amorphous phase of In-Ga-Zn-O with 5:1:6 cation stoichiometry, O vacancy holding one H (charge -1; with two electrons trapped on metals)
functional: DFT (r2SCAN)
remark: not checked against measurements; a learned potential made the glass; without the cell's charged background, about 0.2 eV higher per unit of positive charge; with the core hole its sign may differ; most sites may ionize in a larger cell; some sites aren't minima in HSE06; some sites include a lasting rearrangement of the glass; most sites are probably less stable than at charge +1
initial-state O 1s binding-energy shift (averaged over the O within 4 Å of the defect, relative to the same atoms without it, mean over 28 sites): -0.05 eV
initial-state O 1s binding-energy shift (averaged over the O within 4 Å of the defect, relative to the same atoms without it, lowest of 28 sites): -0.18 eV
initial-state O 1s binding-energy shift (averaged over the O within 4 Å of the defect, relative to the same atoms without it, highest of 28 sites): 0.09 eV

the reaction Mo((CH3)3CN)2(N(CH3)2)2* → Mo((CH3)3CN)2(N(CH3)2)* + N(CH3)2* on Si-terminated Mo3Si(110)
functional: rev-vdW-DF2
remark: the barrier may be far too high, as the path may not begin at the reactant's lowest pose
zero-point correction to the forward barrier: 0.00 eV

monoclinic ordered In0.125Al0.875N in Cm, monoclinic, Mn_{In} defect, ordered alloy
functional: r²SCAN with HSE06 band edges
remark: such peaks were too low in GaN; this method missed its lab check on levels
emission peak if radiative (hole capture at charge -1): 1.91 eV

the gas-phase ion-pair formation e⁻ + Zn(dmp)2 → Zn(dmp)⁻ (rearranged) + dmp⁺ (rearranged) + e⁻, dmp: 3-dimethylaminopropyl
functional: B2GP-PLYP-D3(BJ)//ωB97X-D3(BJ)
remark: not checked against measurements
thermochemical threshold energy at 0 K: 7.77 eV

monoclinic ZrO2, Cd_{Zr} defect, total magnetic moment 1 μB for q = -1 and 0 μB for q = -2
functional: hybrid DFT (HSE06)
remark: one charge is never the lowest (negative U); the carrier changes its orbital on the way; the host also self-traps holes; from an extrapolated curve; such barriers missed their lab check, and real ones can be far lower
classical capture barrier from the configuration-coordinate curves (hole capture at charge -2): 0.00 eV

amorphous phase of In-Ga-Zn-O with 3:2:1 cation stoichiometry, O atom (of a hydroxyl; neighbours Zn at 2.14 Å (which has 5 O), In at 2.18 Å (5 O), In at 2.36 Å (6 O), In at 2.50 Å (6 O); H at 0.978 Å; 0.98 Å from the defect) at interstitial H (charge +1; as a hydroxyl; nearest metals In at 2.3 Å, In at 2.5 Å, In at 2.6 Å, Zn at 2.7 Å and In at 2.8 Å)
functional: LAK ΔSCF on r²SCAN geometries
remark: a learned potential made the glass; without the cell's charged background, about 0.2 eV higher per unit of positive charge
core-level O 1s binding-energy shift (relative to its element's mean in the defect-free film): 1.33 eV

bare InAs(110), C atom (in C2H6N; bonded to 3 H and N; one of 2 alike) of the adsorbed product of the step Hf(NMe2)4 → Hf(NMe2)3* + NMe2*, coverage 0.64 per nm²
functional: r²SCAN on r²SCAN+rVV10 geometries
remark: the product may have lower forms
Bader charge of C (ground state): 0.42 e
Bader charge of C (with the core hole, counting its charge): -0.75 e
adsorbate's gain of Bader electrons with the core hole (which overstates the charge transfer): 0.21

zincblende InP in F-43m, cubic, Sb_{In} defect, total magnetic moment 0 μB for q = +2 and 1 μB for q = +1
functional: HSE06 + one-dimensional multiphonon theory
remark: from an extrapolated curve; such values missed their lab check badly, and real capture can be far faster
direct multiphonon capture cross-section at 300 K (electron capture at charge +2): 2.7e-13 cm²
direct multiphonon capture cross-section at 150 K (electron capture at charge +2): 2.9e-13 cm²
direct multiphonon capture cross-section at 450 K (electron capture at charge +2): 2.5e-13 cm²
direct multiphonon capture coefficient at 300 K (electron capture at charge +2): 1.1e-05 cm³/s
activation energy of the capture cross-section near 300 K (electron capture at charge +2): 0.00 eV

clean W(110), ordered monolayer of the carboxylic acid C8H8O2 (R-COOH → RCOO* + ½ H2, R = benzyl), 2-molecule cell, 4.72 molecules/nm²
functional: optB88-vdW on rev-vdW-DF2 geometries
remark: not checked against measurements; a carboxylate has bent over, and binds through its carbon too
reaction energy per molecule (from the uncoated surface and the gas, negative if favourable): -2.82 eV

anatase TiO2, S interstitial migration, path: the lowest for long-range travel, charge +2
functional: hybrid DFT (HSE06)
remark: not checked against measurements
migration barrier: 1.11 eV
migration volume (positive if pressure raises the barrier): 3.8 Å³
slope of the migration barrier with tensile biaxial strain in the (001) plane: 73 meV/%
slope of the migration barrier with tensile strain under uniaxial stress along [100] (minimum over orientations): 0 meV/%
slope of the migration barrier with tensile strain under uniaxial stress along [100] (maximum over orientations): 59 meV/%

4H-SiC in P6_3mc, hexagonal, Se_{C} defect, 4H, hexagonal C site, charge state +2
functional: r²SCAN + T-matrix
remark: not checked against measurements; the defect's scattering is probably a little low; a charged defect's resonance can depend on the cell's size
lowest resonant phonon-scattering frequency (sharp or broad, from the scattering phase shifts): 5.5 THz

the reaction Mo(C6H6)2(g) + 3 N2H4(g) → Mo(s) + C6H6(g) + 6 HCN(g) + 6 H2(g)
functional: RPBE//rev-vdW-DF2
remark: this method missed its lab check, putting depositions too far uphill
electronic reaction energy: 4.34 eV
reaction free energy with each gas at 1 bar (200 °C): -3.62 eV
reaction free energy with each gas at 1 bar (300 °C): -4.92 eV
reaction free energy with each gas at 1 bar (400 °C): -6.24 eV

bare NiAl(110), ordered monolayer of the phosphonic acid C12H24F3O3P (R-PO(OH)2 → RPO3H* + ½ H2, R = 12,12,12-trifluorododecyl), 4.33 molecules per nm², 1 per cell
functional: rev-vdW-DF2
remark: not checked against measurements
reaction energy per molecule (from the uncoated surface and the gas, negative if favourable): -3.30 eV
reaction energy per area (from the uncoated surface and the gas, negative if favourable): -14.3 eV/nm²
work function of the uncoated surface: 4.95 eV

thermal ALD of Ir on Ir(100) from Ir(EtCp)(cod), then O2, then H2, doses: 10 Pa for 2 s then 100 Pa for 10 s then 100 Pa for 10 s, with 5 s purges, cod: 1,5-cyclooctadiene
functional: a mean-field microkinetic model on r²SCAN+rVV10//rev-vdW-DF2 (worse than guessing on published processes)
remark: this model missed its lab check; the model has no sink for the precursor's carbon, so any that stays limits growth; self-limited growth
net Ir growth per cycle (300 °C): 1.6 atoms/nm²
net Ir growth per cycle (400 °C): 1.4 atoms/nm²

step (CH3)2NNH2* → N(CH3)2* + NH2* on the (111) surface of rhodium precovered with 1.9 (EtCp) per nm², surface cell area 1.57 nm²
functional: harmonic transition-state theory on rev-vdW-DF2
remark: this method missed its lab check on clean surfaces' barriers; any barrier to entering the layer is left out; may be too fast, as any rise to the separated fragments isn't counted
log10 of the reaction probability per collision from the gas (300 °C, if the layer doesn't block it): 0.0

Co at the coincidence interface of Mo(110) with TiN(001), one solute atom per 0.84 nm², matched at 12:10 surface cells, rotated by 26.2°, TiN strained by -1.9% and -4.1%
functional: RPBE
remark: not checked against measurements; an idealized interface, with no sites tried inside the TiN
segregation energy from a substitutional site in bulk Mo (negative if bound) (most stable site): -1.47 eV

non-crystalline Ga-Zn oxide of metal composition Ga:Zn = 5:1, O atom (bonded to 2 Ga and 1 Zn at 1.84 to 2.08 Å), undefected host, quenched structure no. 8
functional: HSE06 on r²SCAN geometries
remark: such values missed their lab check; a learned potential made the glass
quadrupole coupling C_Q of ¹⁷O: 5.42 MHz

orthorhombic Sb2Se3 in Pnma, I on Se's site, on the 4c site with 3 Sb neighbours at a mean 2.76 Å
functional: hybrid DFT (HSE06)
remark: a lower state may be missing; this method missed its lab check
transition level above valence band (+1/-1): 1.23 eV
transition level below conduction band (+1/-1): 0.21 eV

V_O+H complex in a-InAlO with In:Al = 2:1, average over sites
functional: HSE06 (relaxed in HSE06)
remark: a learned potential made the glass; not checked against measurements; leaves out levels buried in the valence band, so may be too shallow; some of its traps are shallow in r2SCAN, and may ionise in a larger cell
filled Kohn-Sham defect level relative to the conduction band minimum (charge -1): -1.06 eV

MgO(100) surface, no adsorbates or surface termination groups, reaction H2O → OH* + H* (dissociative adsorption), 1.41 nm² surface cell
functional: r²SCAN+rVV10
zero-point correction to the adsorption energy before reaction: 0.09 eV

amorphous phase of In-Ga-Zn-O with 1:2:1 cation stoichiometry, O atom (neighbours Ga at 1.85 Å (which has 4 O), Ga at 1.94 Å (5 O), In at 2.20 Å (6 O)), defect-free, melt-quenched sample 6, broadened by 1 eV, energy scale aligned to the experimental peak of ZnO
functional: r²SCAN with a full core hole
remark: such values missed their lab check; a learned potential made the glass
onset of the O K-edge absorption (where the cross-section reaches 0.25 Mb): 532.03 eV
centroid of the O K-edge absorption (over 528 to 548 eV): 538.82 eV
peak energy of the O K-edge absorption (1st of 3 peaks): 534.1 eV
peak energy of the O K-edge absorption (2nd of 3 peaks): 538.5 eV
peak energy of the O K-edge absorption (3rd of 3 peaks): 541.0 eV

cubic ZnSe in F-43m, cubic, Se vacancy in the core of a perfect screw dislocation, b = 1/2⟨110⟩, ξ ∥ ⟨110⟩, lowest-energy core among those found, 16.0 Å of line per defect
functional: dielectric-dependent r²SCAN hybrid on r²SCAN geometries
remark: the same calculation in r2SCAN missed its lab check in Si; the core shifts or is rebuilt, so it depends on the defects' spacing
binding energy to the dislocation (positive if they attract, charge +2): 1.34 eV

F-43m GaP containing 7.7×10²⁰ cm⁻³ of Sn_Ga defects (3.12% of Ga sites), periodically doped with neutral impurities, r2SCAN cell parameters from before doping, excluding SOC
functional: HSE06 on r²SCAN geometries
remark: not checked against measurements; the sampled k-points may miss some valleys
Fermi level above the conduction band edge: 0.224 eV

solid Cr(C6H5Cl)(CO)3 (C6H5Cl has SMILES Clc1ccccc1), crystallizing as discrete molecules in P212121, with Z = 4 for the primitive cell
functional: r²SCAN-D4//rev-vdW-DF2
remark: the same calculation in rev-vdW-DF2 missed its lab check on differences between like compounds
static sublimation energy (no vibrations): 104.7 kJ/mol
sublimation enthalpy at 298 K: 98.7 kJ/mol
D4 dispersion part of the static sublimation energy: 52.2 kJ/mol